First-principles data

Compound & Case & Theory & Remark & Result \\
\hline
amorphous HfO2 with 6.7 OH per nm² & P atom (in C4H10O3P; bonded to 3 O and C) of reacted BuPO3H2 (split into C4H10O3P (on Hf) and H (on O)), coverage 0.42 per nm² & PBEsol ΔSCF on r2SCAN+rVV10 geometries & not checked against measurements; one small patch, and a learned potential made the glass; other products may be lower & core-level P 2p3/2 binding-energy shift (relative to P bonded to 3 O and C in gaseous BuPO3H2) -1.76 eV \\
AlN(0001) with 0.75 F per top-layer Al atom & P atom (bonded to 3 H, and to Al of the surface) of intact adsorbed PH3, coverage 1.00 per nm² & PBEsol ΔSCF on r2SCAN+rVV10 geometries & not checked against measurements; the slab has an unscreened polarization field; a bond of the surface opens & P 2p3/2 binding energy shift relative to P bonded to 3 H in gas-phase PH$_3$ 0.11 eV \\